Calculated properties

Compound & Space group & Method & Result \\
\hline
VNbP$_{2}$ & No. 164 & r2SCAN meta-GGA & in-plane ρλ product 16.04 10⁻¹⁶ Ω m²; bulk resistivity × MFP, c direction 15.14 10⁻¹⁶ Ω m² \\
Ti$_{2}$ZnAl & No. 123 & r2SCAN meta-GGA & in-plane ρλ product 8.687 10⁻¹⁶ Ω m²; bulk resistivity × MFP, c direction 17.32 10⁻¹⁶ Ω m² \\
Ta3In & P4/mmm & DFT (PBEsol) & in-plane ρλ product 14.80 10⁻¹⁶ Ω m²; bulk resistivity × MFP, c direction 25.26 10⁻¹⁶ Ω m²; VRH Poisson's ratio 0.295; longitudinal sound speed in the polycrystalline material 4.311 km/s; polycrystalline transverse sound velocity 2.322 km/s; Debye temperature Θ$_{D}$ from the average sound velocity 292.6 K \\
Mo$_{2}$Rh & No. 139 & r2SCAN meta-GGA & in-plane ρλ product 8.678 10⁻¹⁶ Ω m²; bulk resistivity × MFP, c direction 11.61 10⁻¹⁶ Ω m² \\
SrCu$_{2}$P & No. 119 & r2SCAN meta-GGA & in-plane ρλ product 20.48 10⁻¹⁶ Ω m²; bulk resistivity × MFP, c direction 14.69 10⁻¹⁶ Ω m² \\
YPt$_{2}$Zn & No. 123 & r2SCAN meta-GGA & in-plane ρλ product 15.59 10⁻¹⁶ Ω m²; bulk resistivity × MFP, c direction 7.132 10⁻¹⁶ Ω m² \\
ZrGa$_{2}$Al & No. 123 & DFT (PBEsol) & in-plane ρλ product 8.632 10⁻¹⁶ Ω m²; bulk resistivity × MFP, c direction 9.208 10⁻¹⁶ Ω m²; VRH Poisson's ratio 0.312; longitudinal sound speed in the polycrystalline material 5.110 km/s; polycrystalline transverse sound velocity 2.670 km/s; Debye temperature Θ$_{D}$ from the average sound velocity 347.9 K \\
Sc2NbAlC & P4/mmm & DFT (PBEsol) & in-plane ρλ product 15.58 10⁻¹⁶ Ω m²; bulk resistivity × MFP, c direction 12.72 10⁻¹⁶ Ω m²; VRH Poisson's ratio 0.216; longitudinal sound speed in the polycrystalline material 7.653 km/s; polycrystalline transverse sound velocity 4.607 km/s; Debye temperature Θ$_{D}$ from the average sound velocity 593.2 K \\
AuNNi2Zn & P4/mmm & DFT (PBEsol) & in-plane ρλ product 15.44 10⁻¹⁶ Ω m²; bulk resistivity × MFP, c direction 10.67 10⁻¹⁶ Ω m²; VRH Poisson's ratio 0.374; longitudinal sound speed in the polycrystalline material 4.844 km/s; polycrystalline transverse sound velocity 2.171 km/s; Debye temperature Θ$_{D}$ from the average sound velocity 323.2 K \\
Hf$_{3}$PtCu$_{2}$ & No. 123 & DFT (PBEsol) & in-plane ρλ product 11.36 10⁻¹⁶ Ω m²; bulk resistivity × MFP, c direction 13.65 10⁻¹⁶ Ω m²; VRH Poisson's ratio 0.377; longitudinal sound speed in the polycrystalline material 3.897 km/s; polycrystalline transverse sound velocity 1.732 km/s; Debye temperature Θ$_{D}$ from the average sound velocity 227.1 K \\
ZrNi$_{2}$B$_{2}$ & No. 139 & DFT (PBEsol) & in-plane ρλ product 12.44 10⁻¹⁶ Ω m²; bulk resistivity × MFP, c direction 6.431 10⁻¹⁶ Ω m²; VRH Poisson's ratio 0.245; longitudinal sound speed in the polycrystalline material 7.772 km/s; polycrystalline transverse sound velocity 4.517 km/s; Debye temperature Θ$_{D}$ from the average sound velocity 689.3 K \\
IrAu$_{3}$ & No. 139 & r2SCAN+rVV10 & in-plane ρλ product 10.61 10⁻¹⁶ Ω m²; bulk resistivity × MFP, c direction 13.57 10⁻¹⁶ Ω m² \\